Simulation summary

hydroxylated α-quartz SiO2(0001) surface with a geminal silanol density of 9.7 OH/nm², etch step (*O)2SiF2 + HF(g) → (*O)SiF3 + *OH (HF breaking the Si-O back bond, with a neighbouring group of the surface as the proton's relay), 1.44 nm² cell
functional: r2SCAN+rVV10
d(Si–F) of the new bond in the product: 1.57 Å
length of the new O-H bond in the product (shorter of two): 0.96 Å
length of the new O-H bond in the product (longer of two): 0.97 Å

OH-terminated amorphous Ta2O5 (4.7 OH nm⁻²), reaction O-H* + MoO2Cl2 → O-MoO2Cl* + HCl, 1.27 nm² cell
functional: r2SCAN+rVV10
remark: this method missed its lab check on barriers; a higher saddle may lie on the way; a lower path may exist; a proton moves first, over the path's highest saddle; includes a surface proton's move; one patch of a glass that a learned potential made; other bonds change too; the slab has a lower form
activation energy from the adsorbed state: 0.52 eV

HCOOH adsorbed on Rh(211)
functional: rev-vdW-DF2
remark: this method missed its lab check
adsorption energy (negative values indicate binding): -1.00 eV
reaction energy to form it from the gases H2O, CH4 and H2: 0.97 eV

hydroxylated monoclinic HfO2(-111), with 2.3 terminal OH, 2.3 bridging OH and 2.3 H2O per nm², band of the O-H stretch of OH bonded to Hf (3 modes per cell), 1.3 nm² cell
functional: GGA-PBEsol
remark: such values missed their lab check in r2SCAN+rVV10
intensity-weighted mean harmonic frequency: 3692 cm-1

clean ruthenium (0001) surface, (1,3-cyclohexadiene)(p-cymene)ruthenium adsorbed on a full inhibitor layer of butanethiol (bound by BuSH → C4H9S* + ½ H2; 5.7 per nm²), 1.57 nm² cell, gas at 10 Pa
functional: transition-state theory on r2SCAN+rVV10
remark: not checked against measurements; with estimated vibrations
log₁₀ of the equilibrium fractional surface coverage of the undissociated molecule at 250 °C, reactions excluded: -9.4

the gas-phase dissociative ionization e⁻ + Ge(OH)4 → Ge(OH)3⁺ + OH + 2 e⁻
functional: PBE0-D3(BJ)//ωB97X-D3(BJ)
remark: not checked against measurements
thermochemical threshold Eth(0 K): 12.00 eV

amorphous multicomponent oxide with In, Ga and Zn cations in a mole ratio of 1:2:1, O vacancy holding one H (charge 0; as H on metal; the missing O was bonded to 1 In and 2 Ga; nearest metals Ga at 1.9 Å, In at 2.6 Å, Ga at 2.7 Å, In at 3.0 Å and In at 3.6 Å)
functional: HSE
remark: not checked against measurements; a learned potential made the glass
E(q) − [E(q+1) + E(q−1)]/2 (positive means charge state q is never stable): 0.70 eV

gas-phase reaction SnCl(OH)3⁻ → Sn(OH)3⁻ + Cl
functional: ωB97M-V//ωB97X-D3(BJ)
remark: not checked against measurements
dissociation energy at 0 K: 2.34 eV

Si(100)-(2×1) surface with every surface dimer terminated by one Cl per atom, etch step Cl2(g) → Cl (held as an anion, near the surface but with no covalent bond to it) + Cl (on the site's own Si and its neighbour Si), with the surface's Si-Si (the named bond) parted (the first reaction of Cl2 near the Si-Si dimer bond of (*Si)2(*SiCl)SiCl), 1.18 nm² cell
functional: transition-state theory on RPBE//r2SCAN+rVV10
remark: r2SCAN+rVV10 missed its lab check on barriers; another bond may react more easily
common logarithm of the reaction frequency per free site in s⁻¹ at 25 °C, gas supplied at 1 Torr: -20.0
common logarithm of the reaction frequency per free site in s⁻¹ at 250 °C, gas supplied at 1 Torr: -10.3
common logarithm of the reaction frequency per free site in s⁻¹ at 600 °C, gas supplied at 1 Torr: -5.1

Si3N4 on GaN(1-100), Si atom (bonded to 1 H at 1.46 Å and 3 N at 1.74 to 1.79 Å; 5.0 Å into the amorphous Si3N4 from the interface) in a stack
functional: HSE
remark: one small model of the interface
IAO partial charge on Si in the ground state: 1.25 e

the reaction SiH3N(C(CH3)(NCH(CH3)2))(CH(CH3)2)* → iPr-amd* + SiH3* on Si-terminated CoSi2(111), iPr-amd: N,N'-diisopropylacetamidinate
functional: harmonic transition-state theory on RPBE//rev-vdW-DF2
log₁₀(k_−1/s⁻¹), reverse step, per site with θ = 1 for each reacting adsorbate, T = 300 °C: 0.1
log₁₀ of the surface reaction probability per collision from the gas phase at 300 °C: -20.1

oxygen vacancy in amorphous indium–gallium–zinc oxide (In:Ga:Zn atomic ratio 1:1:2)
functional: DD-PBE0
remark: a learned potential made the glass; may be too deep; leaves out levels buried in the valence band; some of its traps are shallow in r2SCAN, and may ionise in a larger cell
standard deviation across sites of the occupied Kohn–Sham defect state energy, in the 0 charge state: 0.36 eV

tungstenite (S2W) [P6_3/mmc], calcium dopant on a tungsten site (Ca_W), in the growth that favours it most, with chemical potentials relative to the elements of -4.95 eV for Ca and -2.74 eV for W
functional: r2SCAN+rVV10 with HSE06 band edges
remark: the defect may not keep this charge in a larger cell; not checked against measurements
defect formation energy ΔHD,q (q = +1, EF = EV): 5.17 eV

C DB (C3≡C•, central C on a top-layer Si site) near the SiO2/4H-SiC interface (polar faces, model 4), 0.9 Å into the 4H-SiC from interface 1, the Si face, (0001), of 4H-SiC against SiO2, total charge 0, reaction: C-H + H2O → C-OH + H2
functional: HSE
remark: one path at one site in one model; the products have a lower arrangement; not checked against measurements
relative energy of the final state (zero = neutral passivated site alone + H2O gas): 3.22 eV

reaction Sn(SiCl3)Cl3(g) + e⁻ → SnCl3(g) + SiCl3⁻(g)
functional: PBE0-D3(BJ)//ωB97X-D3(BJ)
remark: not checked against measurements
thermochemical threshold Eth(0 K): -0.28 eV

amorphous multicomponent oxide with In, Ga and Zn cations in a mole ratio of 1:4:1, In atom (bonded to 5 O; 3.36 Å from the defect) at an O vacancy (charge 0; the missing O was bonded to 1 In and 2 Ga; nearest metals Ga at 1.3 Å, Ga at 1.6 Å, In at 2.2 Å, In at 3.4 Å and Ga at 3.4 Å)
functional: r²SCAN
remark: not checked against measurements; a learned potential made the glass; with the core hole its sign may differ
initial-state In 1s core-level binding energy shift relative to the In average in the defect-free film: 0.45 eV
initial-state In 1s core-level binding energy shift relative to the same atom in the defect-free structure: 0.09 eV